Relaxed structures from a DFT study of interstitial Ni in GaAlAs2 (P-4m2)

They can include metastable forms and reference structures, such as a clean host or a free molecule. Learned potentials proposed many of the starting structures, and made any amorphous part.

A periodic cell (Al12As24Ga12Ni, charge +2, atomic moments summing to 1.5 μB), relaxed in r2SCAN with forces of up to 0.18 eV/Å left:
49
Lattice="-4.0142 -8.0284 -5.6691 4.0142 -8.0284 5.6691 -8.0284 4.0142 5.6691" pbc="T T T"
Ni -3.418 -8.017 -3.287
Al -6.071 -5.984 -2.826
As -2.012 -12.028 -1.442
As -6.002 -8.008 -1.441
As -2.035 -8.008 -1.367
As -6.019 -3.981 -1.427
As -2.02 -3.989 -1.435
Ga -4.015 -12.015 -0.016
Ga -8.018 -8.022 -0.019
Ga -4.045 -8.018 0.041
Ga -8.019 -3.993 -0.005
Ga -4.023 -4.003 -0.012
As -0.059 -13.986 1.418
As -4.011 -10.036 1.423
As 0 -10.022 1.417
As -7.994 -6.008 1.394
As -4.003 -5.994 1.414
As 0.004 -6.006 1.411
As -8.002 -1.981 1.396
As -4.012 -1.989 1.395
As -0.048 -2.034 1.398
Al -6.021 -10.025 2.81
Al -2.011 -10.01 2.827
Al -9.978 -6.017 2.792
Al -6.002 -6.013 2.815
Al -2.006 -6.005 2.821
Al -9.982 -1.974 2.799
Al -6.006 -1.983 2.802
Al -2.044 -1.999 2.834
As -5.99 -12.028 4.224
As -5.976 -8.022 4.217
As -1.986 -8.006 4.228
As 1.998 -8.006 4.236
As -5.981 -3.993 4.199
As -1.994 -4.004 4.231
As -5.981 0.031 4.205
Ga -3.985 -7.999 5.649
Ga -7.986 -7.936 5.573
Ga -7.986 -0.068 5.565
Ga 0.001 -8.007 5.662
Ga -7.924 -4.001 5.652
Ga -3.994 -4.004 5.653
As -4.01 -6.005 7.069
As -0.008 -5.997 7.065
As -4 -1.996 7.062
Al -6.003 -5.998 8.476
Al -2.01 -5.992 8.467
Al -5.996 -1.989 8.469
Ga -3.988 -3.989 11.24

A periodic cell (Al12As24Ga12Ni, charge +4), relaxed in r2SCAN:
49
Lattice="-4.0142 -8.0284 -5.6691 4.0142 -8.0284 5.6691 -8.0284 4.0142 5.6691" pbc="T T T"
Ni -3.522 -8.036 -3.222
Al -6.08 -5.986 -2.808
As -2.015 -12.06 -1.43
As -5.98 -8.031 -1.434
As -2.06 -8.04 -1.365
As -6.014 -3.986 -1.396
As -2.026 -3.993 -1.407
Ga -8.011 -4.003 0.011
Ga -4.029 -4.028 0.005
Ga -4.044 -8.05 0.059
As -4.013 -10.071 1.442
As -0.001 -10.049 1.441
As -7.981 -6.028 1.397
As -3.998 -6.02 1.424
As -0.001 -6.045 1.414
As -0.042 -2.052 1.421
As -7.995 -1.993 1.416
As -4.013 -1.996 1.403
As -0.056 -13.997 1.464
Al -6.027 -10.041 2.816
Al -2.015 -10.023 2.837
Al -9.97 -6.056 2.777
Al -5.995 -6.047 2.82
Al -2.006 -6.036 2.824
Al -9.974 -1.992 2.809
Al -6.006 -2.003 2.813
Al -2.054 -2.034 2.836
As -5.968 -8.051 4.241
As -5.98 -4.02 4.202
As -1.991 -4.036 4.238
As -5.969 0.024 4.223
As -5.98 -12.037 4.261
As -1.984 -8.027 4.254
As 2.01 -8.015 4.271
Ga -7.988 -7.937 5.564
Ga -7.918 -4.043 5.643
Ga -7.983 -0.121 5.554
Ga -3.999 -0.021 5.649
Ga -3.982 -8.008 5.662
Ga 0.003 -8.014 5.669
Ga -3.994 -4.03 5.65
Ga -0.006 -4.003 5.653
As -4.003 -6.019 7.086
As -0.007 -6.009 7.084
As -3.994 -2.024 7.06
Al -5.999 -6.001 8.484
Al -2.012 -5.995 8.482
Al -5.995 -2.014 8.46
Ga -3.976 -4.006 11.255

A periodic cell (Al12As24Ga12Ni, charge +4, atomic moments summing to 2.8 μB), relaxed in r2SCAN with forces of up to 0.11 eV/Å left:
49
Lattice="-4.0142 -8.0284 -5.6691 4.0142 -8.0284 5.6691 -8.0284 4.0142 5.6691" pbc="T T T"
Al -2.011 -10.024 -2.836
Al -6.072 -6.031 -2.788
Al -2.004 -6.027 -2.758
As -2.03 -12.03 -1.433
As -6.009 -8.042 -1.418
As -2.007 -8.041 -1.394
As -5.974 -4.008 -1.425
As -2.006 -4.001 -1.401
Ga -0.078 -11.958 0.004
Ga -4.019 -8.032 0
Ga -0.003 -8.005 0.003
Ga -7.946 -4.104 -0.012
Ga -3.995 -4.036 0.022
Ga -0.051 -0.042 0.003
As 0.001 -14.011 1.427
As -3.993 -10.033 1.418
As 0.014 -9.993 1.446
As -8.045 -6.065 1.422
As -4.006 -6.04 1.438
As -0.007 -6.01 1.432
As -8.044 -2.038 1.409
As -4.02 -2.012 1.412
As 0 -2.015 1.432
Al -6.012 -10.039 2.767
Al -2.004 -10.037 2.829
Al -6.033 -5.968 2.784
Al -2.004 -6.014 2.84
Al -2.019 -2.012 2.828
Al 2.011 -10.033 2.856
Al -5.974 -2.029 2.864
As -1.989 -8.032 4.244
As 1.997 -8.004 4.245
As -6.032 -0.002 4.248
As -5.994 -12.049 4.251
As -6.024 -8.011 4.254
As -6.031 -4.025 4.274
As -2.005 -4.007 4.252
Ni -6.064 -10.034 5.631
Ga -4.008 -0.025 5.64
Ga -3.962 -7.986 5.672
Ga -0.003 -8.036 5.682
Ga -4.001 -4.012 5.652
Ga -0.01 -4.007 5.659
Ga -8.023 -0.01 5.665
As -4.025 -6 7.104
As 0.02 -6.009 7.072
As -4.023 -2.007 7.088
Al -1.993 -6.084 8.449
Al -6.027 -1.994 8.487

A periodic cell (Al12As24Ga12Ni, charge +4, atomic moments summing to 1.6 μB), relaxed in r2SCAN with forces of up to 0.20 eV/Å left:
49
Lattice="-4.0142 -8.0284 -5.6691 4.0142 -8.0284 5.6691 -8.0284 4.0142 5.6691" pbc="T T T"
Ni -4.015 -8.095 -2.89
Al -6.049 -5.992 -2.877
As -2.006 -12.088 -1.444
As -5.982 -8.042 -1.442
As -2.011 -8.048 -1.438
As -5.998 -4.02 -1.426
As -2.007 -4.011 -1.433
Ga -7.999 -4.024 -0.032
Ga -4.003 -4.04 -0.026
Ga -3.964 -8.055 0.062
As 0.019 -14.065 1.402
As -3.994 -10.082 1.415
As 0.003 -10.064 1.427
As 0.006 -6.055 1.415
As -7.984 -6.027 1.397
As -4.001 -6.027 1.42
As -7.995 -2.023 1.401
As -4.001 -2.014 1.384
As 0.03 -2.04 1.372
Al -6 -10.052 2.801
Al -2.001 -10.046 2.817
Al -9.978 -6.082 2.792
Al -5.997 -6.055 2.815
Al -1.998 -6.056 2.811
Al -2.025 -2.07 2.791
Al -9.978 -1.992 2.794
Al -5.994 -2.039 2.792
As -5.976 -12.058 4.224
As -5.981 -8.064 4.238
As -1.992 -8.048 4.24
As 2.007 -8.044 4.22
As -5.984 -4.038 4.214
As -1.98 -4.046 4.226
As -5.977 -0.008 4.2
Ga -8.006 -7.954 5.558
Ga -3.982 -8.042 5.644
Ga 0.009 -8.043 5.628
Ga -3.98 -4.048 5.628
Ga 0.012 -4.035 5.631
Ga -7.997 -0.14 5.553
Ga -7.912 -4.051 5.667
Ga -4.057 -0.029 5.695
As -3.994 -6.036 7.065
As 0.006 -6.039 7.056
As -3.974 -2.049 7.063
Al -5.986 -2.036 8.445
Al -5.986 -6.035 8.455
Al -1.995 -6.027 8.452
Ga -3.99 -4.026 11.206

A periodic cell (Al12As24Ga12Ni), relaxed in r2SCAN:
49
Lattice="-4.0142 -8.0284 -5.6691 4.0142 -8.0284 5.6691 -8.0284 4.0142 5.6691" pbc="T T T"
Al -6.03 -6.057 -2.812
Al -2.011 -6.003 -2.809
As -2.013 -11.996 -1.444
As -6.009 -8.057 -1.416
As -2 -8.003 -1.408
As -6.015 -4.019 -1.434
As -2.006 -3.991 -1.422
Ga -4.007 -12.041 -0.002
Ga -0.018 -12.011 -0.007
Ga -4.002 -8.033 0.013
Ga -0.002 -8.023 0.018
Ga -8.004 -4.066 -0.006
Ga -4.012 -4.012 -0.002
Ga -0.007 -4.027 0.006
Ga -0.029 -0.046 -0.004
Ni -10.039 -2.828 0.517
As -0.023 -14 1.428
As -4.005 -10.041 1.424
As 0.01 -10.023 1.432
As -8.011 -6.053 1.423
As -4.006 -6.021 1.422
As 0.009 -6.019 1.432
As -8.007 -1.971 1.435
As -4.026 -2.015 1.426
As -0.014 -2.031 1.427
Al -6.015 -10.044 2.826
Al -2.001 -10.035 2.835
Al -6.009 -6.053 2.84
Al -10.033 -5.965 2.81
Al -2.001 -6.026 2.837
Al -2.017 -2.031 2.84
Al -6.015 -2.066 2.861
As -6.025 -12.086 4.158
As -1.999 -8.032 4.241
As 2.005 -8.001 4.239
As -6.023 -8.056 4.257
As -6.022 -4.058 4.267
As -2.009 -4.029 4.256
As -6.024 -0.051 4.257
Ga -4.003 -8.011 5.664
Ga 0.003 -8.034 5.672
Ga -4.007 -4.023 5.684
Ga -4.007 -0.018 5.667
As -4.006 -6.022 7.1
As 0.009 -6.028 7.09
As -4.01 -2.013 7.092
Al -1.998 -6.099 8.503
Al -6.01 -6.002 8.51
Al -6.01 -1.972 8.509

A periodic cell (Al12As24Ga12Ni, charge +1, atomic moments summing to 0.8 μB), relaxed in r2SCAN:
49
Lattice="-4.0142 -8.0284 -5.6691 4.0142 -8.0284 5.6691 -8.0284 4.0142 5.6691" pbc="T T T"
Ni -3.398 -8.011 -3.284
Al -6.048 -5.983 -2.829
As -2.016 -12.024 -1.448
As -6.005 -8.009 -1.443
As -2.028 -8.006 -1.375
As -6.012 -3.985 -1.426
As -2.018 -3.994 -1.444
Ga -4.007 -12.024 -0.003
Ga -8.015 -8.018 -0.012
Ga -4.042 -8.008 0.042
Ga -8.021 -3.994 -0.015
Ga -4.011 -3.998 -0.003
As -0.04 -13.959 1.41
As -4.007 -10.03 1.419
As 0.002 -10.029 1.409
As -7.999 -6.004 1.392
As -4.001 -5.991 1.422
As 0.007 -5.996 1.401
As -0.032 -2.063 1.406
As -8.003 -1.986 1.39
As -4.006 -1.986 1.4
Al -6.016 -10.023 2.812
Al -2.004 -10.017 2.827
Al -10.001 -6.035 2.775
Al -6.007 -6.003 2.816
Al -1.996 -5.997 2.826
Al -10.004 -1.951 2.774
Al -6.006 -1.987 2.803
Al -2.026 -2.004 2.838
As -6.007 -12.028 4.223
As -5.982 -8.014 4.212
As -1.99 -8.006 4.221
As 2.006 -8.008 4.228
As -5.997 -3.992 4.21
As -1.996 -4.003 4.244
As -5.985 0.022 4.204
Ga -8.001 -7.954 5.566
Ga -7.999 -0.043 5.56
Ga -3.986 -8.004 5.651
Ga 0.003 -8.01 5.655
Ga -7.954 -4.001 5.661
Ga -4.003 -4.004 5.655
As -4.008 -6.005 7.07
As 0.002 -6.006 7.071
As -4.002 -1.997 7.069
Al -6.006 -6.003 8.477
Al -2.003 -5.998 8.471
Al -6.003 -1.987 8.474
Ga -3.998 -4.002 11.271

A periodic cell (Al12As24Ga12Ni, charge +3, atomic moments summing to 0.9 μB), relaxed in r2SCAN with forces of up to 0.21 eV/Å left:
49
Lattice="-4.0142 -8.0284 -5.6691 4.0142 -8.0284 5.6691 -8.0284 4.0142 5.6691" pbc="T T T"
Ni -4.035 -8.028 -2.892
Al -6.039 -5.973 -2.837
As -2.029 -12.064 -1.423
As -6.001 -8.024 -1.386
As -2.022 -8.034 -1.402
As -6.011 -4.004 -1.385
As -2.039 -3.998 -1.417
Ga -4.013 -12.046 0.008
Ga -8.024 -4.011 -0.006
Ga -4.015 -4.009 0.023
Ga -4.013 -8.032 0.086
As -0.002 -14.034 1.418
As -4.006 -10.06 1.447
As -0.011 -10.044 1.445
As -8.008 -6.014 1.423
As -0.011 -6.028 1.439
As -8.021 -2.016 1.428
As -4.009 -1.987 1.433
As 0.004 -2.018 1.41
As -4.007 -6.008 1.453
Al -6.022 -10.032 2.825
Al -10.016 -6.062 2.808
Al -6.016 -6.032 2.84
Al -10.018 -1.977 2.814
Al -6.018 -2.018 2.821
Al -2.02 -2.048 2.833
Al -2.011 -10.034 2.851
Al -2.009 -6.029 2.853
As -6.004 -12.04 4.244
As 1.99 -8.028 4.237
As -6 -4.018 4.241
As -6.033 0.013 4.223
As -6.001 -8.044 4.259
As -2.006 -8.034 4.267
As -1.996 -4.025 4.27
Ga -8.032 -7.935 5.578
Ga -8.044 -0.103 5.582
Ga -4.002 -8.028 5.676
Ga -0.001 -8.025 5.661
Ga -7.96 -4.022 5.67
Ga -4.004 -4.023 5.663
Ga -4.094 -0.002 5.684
As -4.012 -6.021 7.088
As 0.005 -6.031 7.096
As -3.999 -2.013 7.081
Al -6.006 -6.016 8.479
Al -2.01 -6.006 8.476
Al -6.007 -2.012 8.475
Ga -4.015 -4.01 11.244

A periodic cell (Al12As24Ga12Ni, charge +3, atomic moments summing to 2.2 μB), relaxed in r2SCAN with forces of up to 0.13 eV/Å left:
49
Lattice="-4.0142 -8.0284 -5.6691 4.0142 -8.0284 5.6691 -8.0284 4.0142 5.6691" pbc="T T T"
Ni -4.058 -8.043 -2.896
Al -6.043 -5.959 -2.869
As -2.01 -8.007 -1.454
As -2.002 -12.045 -1.444
As -6.002 -8.004 -1.442
As -5.988 -3.981 -1.436
As -2.004 -3.973 -1.442
Ga -4 -12.027 -0.023
Ga -7.997 -3.986 -0.038
Ga -3.996 -3.995 -0.016
Ga -3.964 -8.012 0.058
As 0.027 -14.019 1.391
As -3.995 -10.037 1.41
As 0.007 -10.017 1.419
As -7.983 -5.985 1.39
As -3.998 -5.987 1.412
As 0.009 -6.01 1.408
As -7.989 -1.988 1.39
As -3.998 -1.972 1.381
As 0.037 -2.007 1.374
Al -6.002 -10.011 2.808
Al -1.998 -10.005 2.819
Al -9.973 -6.04 2.801
Al -5.995 -6.019 2.817
Al -1.995 -6.014 2.815
Al -9.972 -1.953 2.796
Al -5.992 -1.996 2.795
Al -2.024 -2.026 2.8
As -5.979 -12.019 4.216
As -5.981 -8.022 4.234
As -1.996 -8.008 4.23
As 2.009 -8.007 4.218
As -5.989 -3.999 4.201
As -1.977 -4.005 4.224
As -5.981 0.031 4.195
Ga 0.005 -8.004 5.628
Ga -8.005 -7.919 5.574
Ga -3.987 -4.005 5.628
Ga -8 -0.081 5.566
Ga -3.983 -8.003 5.652
Ga -7.914 -4.005 5.67
Ga -4.069 0.013 5.706
As -3.992 -5.994 7.058
As 0.009 -6.005 7.056
As -3.978 -2.009 7.06
Al -5.982 -5.993 8.46
Al -1.994 -5.988 8.458
Al -5.985 -1.996 8.458
Ga -3.989 -3.991 11.225

A periodic cell (Al12As24Ga12Ni, charge -2), relaxed in r2SCAN with forces of up to 0.12 eV/Å left:
49
Lattice="-4.0142 -8.0284 -5.6691 4.0142 -8.0284 5.6691 -8.0284 4.0142 5.6691" pbc="T T T"
Al -2.109 -10.035 -2.911
Al -6.098 -6 -2.86
Al -2.129 -6.027 -2.911
As -2.047 -12.028 -1.466
As -6.048 -8.031 -1.46
As -2.041 -4.041 -1.457
As -2.015 -8.03 -1.397
As -6.019 -4.003 -1.439
Ga -8.061 -3.992 -0.119
Ga -0.071 -12.014 -0.031
Ga -4.03 -8.018 -0.017
Ga -0.039 -8.03 0.033
Ga -0.063 -4.066 -0.026
Ga -4.014 -4.004 -0.008
Ga -11.136 -4.03 0.659
As -0.133 -13.948 1.403
As -4.05 -10.032 1.383
As -0.018 -10.045 1.406
As -8.004 -6.076 1.419
As -4.034 -6.012 1.411
As -0.008 -6.022 1.422
As -0.119 -2.148 1.419
As -4.058 -1.994 1.396
As -8.03 -1.924 1.438
Ni -9.182 -4.018 1.922
Al -6.069 -10.03 2.758
Al -2.035 -10.034 2.796
Al -6.034 -6.038 2.83
Al -2.023 -6.02 2.81
Al -6.043 -1.979 2.821
Al -2.068 -2.037 2.82
Al 1.956 -9.99 2.876
Al 1.978 -6.085 2.879
As -6.021 -12.036 4.086
As -6.064 -8.052 4.222
As -2.025 -8.032 4.209
As -6.073 -4.011 4.218
As -2.063 -4.028 4.247
As -6.066 0.03 4.225
As 2.135 -8.041 4.306
Ga -4.049 -8.03 5.62
Ga 0.062 -8.04 5.57
Ga -0.024 -4.027 5.648
Ga -4.057 0.005 5.625
Ga -4.071 -4.027 5.665
As -0.06 -6.052 7.044
As -4.076 -1.998 7.05
As -4.097 -6.042 7.057
Al -2.068 -6.023 8.422

A periodic cell (Al12As24Ga12Ni, charge -1, atomic moments summing to 0.5 μB), relaxed in r2SCAN:
49
Lattice="-4.0142 -8.0284 -5.6691 4.0142 -8.0284 5.6691 -8.0284 4.0142 5.6691" pbc="T T T"
Al -2.083 -10.094 -2.851
Al -6.096 -6.016 -2.861
Al -2.095 -5.964 -2.853
As -6.074 -8.031 -1.458
As -5.995 -4.006 -1.458
As -2.035 -12.063 -1.425
As -2.018 -8.026 -1.431
As -2.027 -3.999 -1.422
Ga -8.025 -4.001 -0.144
Ga -0.041 -12.007 -0.013
Ga -4.055 -8.024 -0.045
Ga -0.028 -8.025 0.008
Ga -0.043 -4.052 -0.005
Ga -4.013 -4.006 0.004
Ga -11.281 -4.022 0.538
As -0.08 -13.948 1.441
As -4.046 -10.025 1.378
As -0.01 -10.025 1.417
As -8.043 -6.071 1.4
As -4.041 -6.027 1.399
As -0.008 -6.03 1.427
As -4.062 -1.992 1.397
As -8.058 -1.948 1.412
As -0.079 -2.123 1.456
Ni -9.228 -4.018 1.896
Al -6.068 -10.018 2.758
Al -2.034 -10.023 2.795
Al -6.05 -6.028 2.813
Al -2.031 -6.029 2.81
Al -6.057 -1.993 2.812
Al -2.077 -2.029 2.826
Al 1.976 -9.971 2.88
Al 1.984 -6.096 2.886
As -6.001 -12.039 4.096
As -6.069 -8.04 4.209
As -2.021 -8.032 4.217
As -6.066 -4.012 4.211
As -2.054 -4.03 4.238
As -6.082 0.013 4.216
As 2.162 -8.038 4.338
Ga -4.057 -8.019 5.608
Ga 0.064 -8.039 5.576
Ga -4.084 -0.02 5.621
Ga -4.062 -4.03 5.655
Ga -0.032 -4.026 5.656
As -0.056 -6.05 7.047
As -4.087 -6.04 7.056
As -4.076 -2.01 7.055
Al -2.066 -6.04 8.428

A periodic cell (Al12As24Ga12Ni, charge +2, atomic moments summing to 1.4 μB), relaxed in r2SCAN with forces of up to 0.15 eV/Å left:
49
Lattice="-4.0142 -8.0284 -5.6691 4.0142 -8.0284 5.6691 -8.0284 4.0142 5.6691" pbc="T T T"
Ga -3.998 -8.032 -5.639
Al -2.019 -10.036 -2.833
Al -6.023 -6.022 -2.799
Al -2.011 -6.009 -2.84
As -2.054 -12.026 -1.399
As -6.041 -8.027 -1.389
As -2.054 -8.022 -1.431
As -6.021 -4.013 -1.383
As -2.04 -4.027 -1.403
Ga -0.052 -12.1 -0.03
Ga -8.036 -8.025 0.034
Ga -4.039 -8.021 0.021
Ga -8.047 -4.014 0.012
Ga -4.026 -3.99 0.035
Ga -0.04 -3.949 -0.03
As -4.05 -10.031 1.434
As -8.05 -6.013 1.435
As -4.061 -6.013 1.431
As -8.028 -2.012 1.43
As -0.014 -14.049 1.452
As 0.048 -10.065 1.454
As 0.035 -5.984 1.463
As -4.021 -2.014 1.477
As -0.023 -2.01 1.462
Ni -0.757 -8.029 2.316
Al -6.061 -6.009 2.842
Al -6.043 -10.051 2.856
Al -2.085 -10.073 2.852
Al -2.092 -5.983 2.851
Al 2.042 -6.026 2.891
Al -6.04 -1.99 2.857
Al -2.018 -2.006 2.875
As -6.059 -8.019 4.247
As -6.03 -12.047 4.267
As -1.977 -8.024 4.342
As 2.021 -8.033 4.293
As -6.026 -4.008 4.268
As -2.02 -4.018 4.292
As -6.03 -0.009 4.29
Ga -8.066 -4.006 5.581
Ga -4.105 -8.028 5.7
Ga -4.034 -4.012 5.703
Ga -0.023 -4.035 5.711
Ga 0.047 -8.03 5.753
As -3.998 -6.021 7.107
As 0.001 -6.018 7.146
As -4.021 -2.006 7.115
Al -2.009 -6.032 8.541
Al -5.976 -6.023 8.553

A periodic cell (Al12As24Ga12Ni, charge +2, atomic moments summing to 1.4 μB), relaxed in r2SCAN with forces of up to 0.17 eV/Å left:
49
Lattice="-4.0142 -8.0284 -5.6691 4.0142 -8.0284 5.6691 -8.0284 4.0142 5.6691" pbc="T T T"
Al -2.035 -6.051 -2.864
Al -6.019 -6.064 -2.818
As -2.013 -12.077 -1.412
As -5.994 -8.051 -1.394
As -1.997 -8.033 -1.423
As -6.059 -4.028 -1.439
As -1.918 -4.035 -1.387
Ni -2.785 -2.029 -0.538
Ga -4.005 -12.049 0.006
Ga -7.995 -8.065 0.02
Ga -3.985 -8.059 0.002
Ga -8.036 -4.056 0.015
Ga -4.091 -4.077 -0.02
Ga -11.962 -4.031 0.039
As -0.018 -14.042 1.424
As -4 -10.054 1.434
As -0.02 -10.048 1.372
As -8.012 -6.054 1.429
As 0.001 -6.069 1.422
As -3.99 -6.042 1.421
As -8.05 -2.015 1.405
As 0.041 -2.033 1.44
As -3.988 -2.016 1.498
Al -6.004 -10.054 2.839
Al -1.989 -10.045 2.829
Al -10 -6.045 2.849
Al -6.009 -6.038 2.824
Al -1.996 -6.011 2.835
Al -6.078 -2.034 2.835
Al -1.946 -2.028 2.875
As -5.994 -12.063 4.244
As -6.024 -8.042 4.233
As -2.052 -8.032 4.228
As -5.991 -4.04 4.237
As -5.964 -0.035 4.246
As 2.077 -8.044 4.288
As -1.997 -4.038 4.273
Ga -8.025 -8.05 5.639
Ga -8.01 -4.02 5.629
Ga -4.044 -8.036 5.661
Ga -0.085 -7.995 5.65
Ga -4.007 -4.025 5.676
Ga -7.933 -0.032 5.703
As -3.996 -6.04 7.099
As 0.01 -6.037 7.104
As -4.004 -2.045 7.115
Al -6.05 -6.037 8.409
Al -2.001 -6.052 8.52
Al -6.035 -2.011 8.478

A periodic cell (Al12As24Ga12Ni, charge +1, atomic moments summing to 0.8 μB), relaxed in r2SCAN:
49
Lattice="-4.0142 -8.0284 -5.6691 4.0142 -8.0284 5.6691 -8.0284 4.0142 5.6691" pbc="T T T"
Al -5.985 -6.006 -2.791
Al -2.004 -6.007 -2.829
As -1.973 -12.004 -1.399
As -6.028 -8.02 -1.406
As -2.029 -8.026 -1.422
As -6.016 -3.994 -1.402
As -2.02 -3.984 -1.429
Ga -8.038 -8.006 0.003
Ga -4.024 -8.012 0.009
Ga -0.018 -8.016 -0.019
Ga -11.999 -4.019 0.03
Ga -8.023 -4.008 0.011
Ga -4.009 -3.999 0.006
As 0.006 -14.039 1.429
As -4.037 -10.016 1.445
As -0.03 -10.001 1.426
As -8.033 -6.014 1.427
As -4.021 -6.006 1.424
As -0.027 -6.004 1.391
As -8.037 -1.997 1.421
As -4.028 -1.997 1.441
As -0.019 -2.015 1.427
Al -2.026 -10.037 2.844
Al 1.977 -10.031 2.792
Al -10.056 -5.991 2.798
Al -6.026 -6.003 2.836
Al -2.013 -6.003 2.829
Al -6.043 -1.989 2.838
Al -2.019 -1.975 2.84
Al -6.047 -10.022 2.85
As -6.025 -8.01 4.241
As -2.053 -8.017 4.229
As -6.044 -3.997 4.239
As -2.059 -3.99 4.228
As -6.026 0.014 4.245
As -6.009 -12.03 4.25
As 2.052 -8.035 4.263
Ni 1.166 -6.009 5.171
Ga -0.063 -8.091 5.636
Ga -0.075 -3.92 5.638
Ga -8.039 0.022 5.648
Ga -7.989 -8.005 5.699
Ga -4.038 -8.026 5.672
Ga -4.052 -3.986 5.667
As -4.037 -6 7.072
As -4.027 -1.988 7.094
As -0.002 -6.005 7.175
Al -6.053 -1.986 8.448
Al -2.075 -6.006 8.52

A periodic cell (Al12As24Ga12Ni), relaxed in r2SCAN with forces of up to 0.10 eV/Å left:
49
Lattice="-4.0142 -8.0284 -5.6691 4.0142 -8.0284 5.6691 -8.0284 4.0142 5.6691" pbc="T T T"
Al -2.001 -10.038 -2.82
Al -6.053 -6.02 -2.829
Al -2.003 -6.014 -2.827
As -1.986 -12.04 -1.406
As -5.98 -8.015 -1.412
As -2.002 -8.022 -1.422
As -6.04 -4.018 -1.421
As -2.022 -4.004 -1.426
Ga 0.001 -16.04 0.008
Ga -3.975 -12.031 0.032
Ga 0.014 -12.044 0.026
Ga -3.983 -8.019 0.02
Ga -0.013 -8.03 0.012
Ga -8.024 -4.008 0.03
Ga -4.03 -3.996 -0.014
Ga -0.031 -4.001 0.013
As -4.009 -10.023 1.443
As 0.001 -10.031 1.436
As -8.018 -6.02 1.441
As -4.034 -5.995 1.421
As -0.042 -6.014 1.427
As -8.01 -2.001 1.449
As -4.016 -2 1.411
As 0.016 -1.992 1.421
As -0.013 -14.051 1.45
Al 2.008 -10.016 2.844
Al -2.053 -6.014 2.835
Al -1.998 -1.995 2.802
Al -6.008 -10.024 2.867
Al -2.002 -10.026 2.856
Al -6.019 -6.03 2.857
Al 1.944 -6.01 2.851
Al -5.989 -2 2.866
As -1.94 -4.012 4.249
As -6.066 0.021 4.247
As -6.01 -12.028 4.271
As -6.004 -8.024 4.276
As -2.008 -8.011 4.252
As 2.001 -8.012 4.254
As -6.048 -4.02 4.251
Ni -2.928 -2.016 5.094
Ga -3.997 -8.028 5.692
Ga -0.004 -8.023 5.673
Ga -4.057 -4.045 5.686
Ga -4.087 0.03 5.691
As -4.001 -6.017 7.108
As -0.013 -6.024 7.102
As -4.039 -2.003 7.193
Al -2.006 -5.996 8.529

A periodic cell (Al12As24Ga12Ni), relaxed in r2SCAN with forces of up to 0.15 eV/Å left:
49
Lattice="-4.0142 -8.0284 -5.6691 4.0142 -8.0284 5.6691 -8.0284 4.0142 5.6691" pbc="T T T"
Al -5.965 -6.042 -2.839
As -1.958 -12.051 -1.427
As -2.053 -8.077 -1.437
As -5.974 -8.044 -1.419
As -5.965 -4.03 -1.444
As -1.982 -4.019 -1.433
Ga -3.96 -12.051 -0.003
Ga -7.983 -8.012 0.001
Ga -12.006 -4.043 0
Ga -7.982 -4.021 -0.038
Ga -3.975 -4.008 0
Ga -4.004 -8.021 0.059
As 0.046 -14.075 1.409
As -3.97 -10.056 1.433
As 0.041 -10.046 1.399
As -7.978 -6.01 1.433
As -3.96 -6.008 1.434
As 0.042 -6.035 1.437
As -7.986 -2.018 1.371
As -3.977 -2.014 1.431
As 0.03 -2.043 1.407
Al -1.955 -10.044 2.83
Al -10.007 -6.045 2.816
Al -5.968 -6.045 2.837
Al -10.011 -2.009 2.837
Al -1.963 -2.024 2.84
Al -5.969 -10.054 2.851
Al -1.957 -6.035 2.853
Al -5.971 -2.008 2.853
Ni -8.005 -3.299 3.386
As -5.991 -12.067 4.24
As 2.044 -8.038 4.244
As -5.875 -4.056 4.24
As -5.973 -8.05 4.252
As -1.959 -8.045 4.256
As -1.96 -4.025 4.257
As -5.976 -0.006 4.258
Ga -7.985 -8.053 5.667
Ga -3.968 -7.978 5.674
Ga 0.049 -8.041 5.683
Ga -7.981 -4.013 5.678
Ga -3.919 -3.992 5.746
Ga -7.998 -0.036 5.655
As -3.967 -6.014 7.128
As 0.052 -6.029 7.092
As -3.967 -1.974 7.118
Al -6 -6.027 8.51
Al -1.945 -6.041 8.514
Al -5.982 -2.014 8.516

A periodic cell (Al12As24Ga12Ni, charge -1, atomic moments summing to 0.3 μB), relaxed in r2SCAN with forces of up to 0.15 eV/Å left:
49
Lattice="-4.0142 -8.0284 -5.6691 4.0142 -8.0284 5.6691 -8.0284 4.0142 5.6691" pbc="T T T"
Al -2.03 -6.074 -2.829
Al -6.058 -6.032 -2.828
As -2.049 -8.121 -1.477
As -2.016 -12.072 -1.382
As -6.059 -8.032 -1.405
As -2.015 -4.06 -1.431
As -6.021 -4.015 -1.434
Ga -4.003 -12.039 0.043
Ga -0.011 -12.046 0.049
Ga -0.051 -8.072 -0.03
Ga -8.021 -7.95 0.048
Ga -4.028 -8.048 -0.01
Ga -8.033 -3.985 -0.019
Ga -4.005 -4.038 0.008
Ga -0.037 -3.948 0.016
As -0.031 -14.065 1.437
As -4.054 -10.021 1.444
As -0.021 -10.034 1.432
As -4.019 -6.05 1.419
As -0.025 -6.097 1.4
As -8.021 -5.948 1.431
As -8.062 -2.005 1.413
As -4.046 -2.028 1.418
As -0.068 -1.95 1.424
Al 1.992 -10.068 2.834
Al -6.065 -9.975 2.848
Al -2.028 -10.028 2.838
Al -10.065 -6.141 2.765
Al -6.02 -5.998 2.845
Al -2.002 -5.996 2.829
Al -6.052 -2.002 2.82
Al -2.053 -1.997 2.846
Al 1.974 -6.04 2.881
As -6.051 -12.004 4.237
As 1.96 -8.064 4.248
As -2.035 -8.015 4.237
As -1.991 -4.007 4.245
As -6.024 0.013 4.174
As -6.054 -7.995 4.263
As -6.036 -3.995 4.254
Ga -4.033 -8.029 5.678
Ga -0.046 -8.044 5.683
Ga 3.972 -8.002 5.658
Ga -4.008 -4.044 5.665
Ni -6.045 -0.948 6.37
As -4.032 -6.039 7.092
As -0.038 -6.037 7.098
As -4.046 -2.065 7.093
Al -2.034 -5.989 8.515
